In0.9375Ga0.0625P/In0.5625Al0.4375As on InP(001) was studied in HSE06 + SOC, where its Ec(second layer) - Ec(first layer) equals 0.140 eV, its Ev(first layer) - Ev(second layer) equals -0.211 eV, its calculated bandgap of the first layer equals 1.365 eV and its calculated bandgap of the second layer equals 1.293 eV.